DFT results

Compound, System, Functional, Remark, Result
polar o-phase (Pca21) ZrO2 (010) film with 6 layers of metal ions and vacuum on both sides, "polar axis c, with 1 × (O replaced by NH) on each face per 27 Å² cell", r²SCAN+rVV10, not checked against measurements, "mean cation–anion bond length in cation layer 1 (numbered from the surface, average of the two faces) 2.110 Å; mean cation–anion bond length in cation layer 2 (numbered from the surface, average of the two faces) 2.123 Å; mean cation–anion bond length in cation layer 3 (numbered from the surface, average of the two faces) 2.147 Å"
Cu2O(100) slab with 5.6 bridge-bonded OH per nm² (native Cu oxide model), "reaction O-H* + SiMe3(NMe2) → O-SiMe3* + HNMe2 (SiMe3(NMe2) = (dimethylamino)trimethylsilane), 1.43 nm² cell, gas at 10 Pa", transition-state theory on HSE06-D3(BJ)//r²SCAN+rVV10, not checked against measurements, "Arrhenius-form activation energy for release of the gaseous product from the surface at 250 °C 0.60 eV; 250 °C desorption rate constant of the gaseous product, as log10(k/s⁻¹) 11.0"
single O2 molecule in an interstitial position in amorphous 1:1 In-Zn oxide, "at a site beside a void where it rests at charge 0 as a triplet O2 molecule, with O bonded to Zn at 2.39 Å, and O bonded to Zn at 2.46 Å", r²SCAN, "a learned potential made the glass; not checked against measurements, and a related check on crystals missed; one site in one model; includes a lasting rearrangement of the glass", correlation energy U including structural relaxation 0.11 eV
gas-phase dissociative electron attachment e⁻ + PdMe2 → PdMe + CH3⁻, -, CCSD(T)//ωB97X-D3(BJ), not checked against measurements, thermodynamic energy threshold E_thr at 0 K 2.22 eV
the reaction MoCl4* + Si* → MoCl3* + SiCl* on Si-terminated Mo3Si(110), -, rev-vdW-DF2, -, "length of the breaking Mo-Cl bond in the transition state 3.43 Å; Cl–Si distance in the transition state, forming bond 2.50 Å; abs(ν_imag) at the TS, rigid slab 41 cm^-1; transition-state net Bader charge of the adsorbate -1.11 e; ZPE difference between transition state and initial state -0.01 eV"
gaseous Si(NMe2)(OMe)3, -, PBE0-D3(BJ), -, "central-atom-to-ligand Si-N distance 1.698 Å; shortest Si–O bond distance between the central atom and a ligand 1.627 Å; longest Si-O bond length, centre to ligand 1.637 Å; q_IAO of the central Si 1.74 e; Bader partial charge on the Si centre 3.24 e"
substitutional Zn atom in the top layer of Mo(100), -, BEEF-vdW on rescaled rev-vdW-DF2 geometries, the same calculation in rev-vdW-DF2 missed its lab check on pure metals, substitutional energy of Zn at the Mo site (μ_Zn and μ_Mo from the pure solids) -1.15 eV; segregation energy ΔE_seg referenced to a like site 4.6 Å beneath the surface (negative values favour this site) -2.03 eV
amorphous Ta2O5 with 4.7 OH per nm², "reaction OH* + Hacac → acac* + H2O (Hacac = acetylacetone (enol)), 1.27 nm² cell", HSE06-D3(BJ)//r²SCAN+rVV10, r2SCAN+rVV10 missed its lab check on barriers; one patch of a glass that a learned potential made; the slab has a lower form, activation barrier from the adsorbed state 0.44 eV; ETS − E(separated reactants) -1.02 eV
a-Al2O3 with a surface OH coverage of 7.2 per nm², "reaction [C5H7O2]* + AlMe2(OiPr) → Me* + [C5H7O2]AlMe(OiPr)* (AlMe2(OiPr) = isopropoxodimethylaluminium) at a full inhibitor layer of acetylacetone (enol) (bound by Hacac + OH* → C5H7O2* + H2O; 3.6 per nm²), less one molecule per cell,, 1.11 nm² cell, gas at 10 Pa", transition-state theory on optB88-vdW//r²SCAN+rVV10, "not checked against measurements; a higher saddle may lie on the way; one patch of a glass that a learned potential made; the product can fall back, so it assumes a further step that takes 1 s; the slab has a lower form; with estimated vibrations", "log10 of the net rate per site in s⁻¹ at 150 °C, ignoring competing reactions -6.1; log10 of the net rate per site in s⁻¹ at 250 °C, ignoring competing reactions -8.0; log10 of the net rate per site in s⁻¹ at 350 °C, ignoring competing reactions -9.4"
reaction iPr-dad* → CH3CH(CH3)NCHCHNC(CH3)CH3* + H* on Al/Ni-terminated NiAl(110), "iPr-dad: 1,4-diisopropyl-1,4-diazabutadiene", r²SCAN+rVV10//rev-vdW-DF2, not checked against measurements, ΔrE for separately adsorbed species -0.02 eV
mono-Cl-terminated Si(100)-(2×1) (one Cl bonded to each dimer atom), "etch step (*Si)2(*SiCl)Si• + BCl3(g) → (*Si)2(*SiCl)SiCl + BCl2(g) (the dangling bond taking Cl from BCl3), 1.18 nm² cell", transition-state theory on HSE06-D3(BJ)//r²SCAN+rVV10 with a ωB97M-V cluster correction, r2SCAN+rVV10 missed its lab check on barriers; semilocal DFT tends to lower or remove radicals' barriers; the products lie above the transition state, "log10 of the reaction rate per free site (s⁻¹) from the gas at 1 Torr and 25 °C -14.2; log10 of the reaction rate per free site (s⁻¹) from the gas at 1 Torr and 250 °C -7.0; log10 of the reaction rate per free site (s⁻¹) from the gas at 1 Torr and 600 °C -3.0; log10 of the unimolecular rate constant in s⁻¹ at 25 °C, adsorbed state to transition state -8.6; log10 of the unimolecular rate constant in s⁻¹ at 250 °C, adsorbed state to transition state 0.6; log10 of the unimolecular rate constant in s⁻¹ at 600 °C, adsorbed state to transition state 5.4"
the reaction Ru(C6H6)(chd)* → Ru(chd)* + C6H6* on Ru(10-15), "chd: 1,3-cyclohexadiene", RPBE//rev-vdW-DF2, this method puts whole depositions too far uphill, ΔrE for separately adsorbed species -2.18 eV
cubic zinc-blende GaN with 4.17% of the cations substituted by Mg and 4.17% by Zr, "stress-free, one quasi-random Ga44Mg2Zr2N48 cell", PBEsol, not checked against measurements, energy referenced to the wurtzite polymorph 25.7 meV per formula unit
w-aluminum nitride, "carbon substitutional on nitrogen, charge +2, spin 1/2, about Cs symmetry, nucleus: Al with 3 N at 1.85 to 1.88 Å and 1 C at 1.95 Å, 1.95 Å from the atom with the most spin", PBEsol on HSE06 geometries, this charge is never the stable one; the ground state is unsure; the isotropic part lacks core polarization, isotropic hyperfine parameter a for ²⁷Al -17.2 MHz; ²⁷Al anisotropic hyperfine constant b (A∥ = a + 2b) -0.38 MHz
amorphous InGaZnO_x (In/Ga/Zn molar ratio 10/1/1), "O atom (bonded to 3 In; 2.87 Å from the defect) at interstitial H (charge -1; as H on metal; nearest metals In at 1.9 Å, In at 2.2 Å, In at 2.5 Å, In at 3.4 Å and In at 3.6 Å)", r²SCAN, such values missed their lab check; a learned potential made the glass; usually not the lowest form at this charge; includes a lasting rearrangement of the glass, ¹⁷O quadrupolar coupling constant C_Q 5.68 MHz; electric-field-gradient (EFG) asymmetry η 0.37
a-InGaZnO4 with a surface OH coverage of 6.9 per nm², "reaction HfCl4 → HfCl3* + Cl* at a full inhibitor layer of aniline (bound by aniline + OH* → C6H6N* + H2O; 4.3 per nm²), 1.16 nm² cell", HSE06-D3(BJ)//r²SCAN+rVV10, not checked against measurements; an unconfirmed saddle; one patch of a glass that a learned potential made; the slab has a lower form, "ETS − E(separated reactants) 1.03 eV; activation barrier from the adsorbed state 1.70 eV; increase in TS energy caused by the inhibitor, relative to the uninhibited surface, each at its best site 2.90 eV"